compound & method & density [g/cm³] & number density [atoms/nm³] & mean coordination of the cations \\
\hline
amorphous Si74Y26 oxynitride with 5% N & a learned potential & 3.029 & 70.65 & 4.598 \\